vdW-DF3-opt2 predicts that a (100)-oriented surface of PtIr (P4/nmm) (8.2 Å film) has a DOS within ~0.2 eV of EF of 1.535 states/eV per atom.
TASK gives the (10-10) surface of MgCd2Se3 (P-3m1) (13.7 Å film) an electron affinity χ of 4.5 eV.
GGA-PBEsol predicts that a (010)-oriented surface of Si3CSn2 (Cm) (3.8 Å film) has a theoretical lowest direct bandgap of 1.039 eV.
r²SCAN+D3(BJ) predicts that the N_{C} defect in Y2CI2 (R-3m) (1 in 7) has a lattice constant a of 3.842 Å, a lattice constant c of 31.37 Å, a doped-site bond distance d_avg, averaged over the 6 nearest neighbours of 2.578 Å and an atomic volume change ΔΩ/Ω0 of -0.865 %.
HSEsol gives a (11-20)-oriented surface of IrNaRb2Cl6 (P-3m1) (10.5 Å film) a valence band maximum below the vacuum level of 6.3 eV.
LDA gives zincblende ZnS a theoretical widest DOS gap near the Fermi level EF of 2.207 eV and a theoretical E_LUMO − E_HOMO of 2.207 eV. As measured, ZnS (F-43m) has a band gap of 3.68 eV (cubic, 298 K).
HSE06 predicts that the Ru_{Fe} defect in In3Fe2Sr (Cmcm) (1 in 8) (remark: not the ground state) has a DOS within ~0.4 eV of EF of 0.336 states/eV per atom, a degree of spin polarisation around EF of -7.89 %, a net spin magnetisation per cell of 21.05 μ_B and a maximum atom-resolved spin moment of 3.201 μ_B.
r²SCAN+D4 predicts that a neutral S vacancy in AgS2 (Pa-3) (24-atom cell) has a DOS within ~0.4 eV of EF of 0.462 states/eV per atom.
HSE03 gives the Zr_{Te} (q = 0) defect (next to 2 Ti and 1 Zr) in a sheet of TiZr2Te6 (27-atom cell) a DOS within ~0.4 eV of EF of 0.413 states/eV per atom.
HSE06 gives the W_{Mo} defect in GaMo2C MAX phase (P6_3/mmc) (1 in 16) a DOS within ~0.4 eV of EF of 0.441 states/eV per atom.
GGA-PBEsol predicts that Cu4P4As3N5 (P1) (remark: doubtful: the cell and its end members may not have kept one structure) has an E_mix (ref. CuPN2 and CuPAs2, both I-42d) of 195.4 meV/atom.
HSE06 gives a (110)-oriented surface of MnCuBaSe3 (Cmcm) (7.6 Å film) (remark: doubtful: it includes the strain energy of another functional's geometry) a surface energy γ of 0.3 J/m^2.
GGA-PBEsol predicts that a (100)-oriented surface of Ga3NP2 (I-4m2) (3.6 Å film) has a surface energy γ of 0.6 J/m^2.
HSE06 gives Ta4Cr3 (P6/mmm) a DOS within ~0.4 eV of EF of 0.545 states/eV per atom.
SCAN+rVV10 gives a (11-20)-oriented surface of AuMgBa2 (R3m) (14.2 Å film) a workfunction of 2.8 eV.
r²SCAN predicts that Ti6C5 (C2/m) has a lattice constant a of 5.318 Å, a cell parameter along the b axis of 9.181 Å, a lattice constant c of 5.312 Å, a D_calc of 4.721 g/cm³, a mean nearest-neighbor separation of 2.082 Å and a β (conventional cell) of 109.6 degrees.
r²SCAN predicts that the Cd_{Al} defect in Al2Zn9Y3 (C2/m) (1 in 4) has a DOS within ~0.4 eV of EF of 0.418 states/eV per atom.
HSE06 gives a (110)-oriented surface of Au3PdHf2 (P4mm) (7.4 Å film) a theoretical electronic band gap of 0.0 eV.
r²SCAN+SOC gives AlGa2N2P (P6_3mc) a DOS within ~0.4 eV of EF of 0.041 states/eV per atom.
r²SCAN+rVV10 predicts that AgCuCr2SbS6 (C2) (remark: doubtful) has an effective mass of electrons of 2.32 m_0.
r²SCAN gives Si substituting for P in LaPS (Pnma) (1 in 8) a lattice constant a of 5.762 Å, a cell parameter along the b axis of 5.648 Å, a lattice constant c of 17.32 Å, a doped-site bond distance d_avg, averaged over the 2 nearest neighbours of 2.275 Å and an atomic volume change ΔΩ/Ω0 of 0.537 %.
r²SCAN gives the Pd_{Mg} (q = 0) defect in PdPt4MgSb (P4/mmm) (28-atom cell) a DOS within ~0.4 eV of EF of 0.505 states/eV per atom.
GGA-PBEsol gives a (100)-oriented surface of InAuPd4 (C2/m) (8.4 Å film) a DOS within ~0.2 eV of EF of 0.759 states/eV per atom.
HISS predicts that the Lu_{Sr} defect in CoSr2B2O6 (C2/m) (1 in 6) (remark: not the ground state) has a theoretical E_LUMO − E_HOMO of 3.087 eV, a net spin magnetisation per cell of 8 μ_B and a maximum atom-resolved spin moment of 2.713 μ_B.